First-principles data

## surface reaction Ir(hfac)(CO)2* -> Ir(hfac)(CO)* + CO* over the (211) facet of Ir precovered with 2.2 B per nm², 1.82 nm² cell, hfac: hexafluoroacetylacetonate
harmonic transition-state theory on optB88-vdW//rev-vdW-DF2 results
remark: the same calculation in rev-vdW-DF2 missed its lab check on clean surfaces' barriers; may be too fast, as any rise to the separated fragments isn't counted
base-10 logarithm of the forward reaction rate constant in s⁻¹ at 200 °C: 10.5
base-10 logarithm of the forward reaction rate constant in s⁻¹ at 300 °C: 11.0
base-10 logarithm of the forward reaction rate constant in s⁻¹ at 400 °C: 11.3
common logarithm of the reaction probability per molecule striking the surface from the gas at 300 °C: 0.0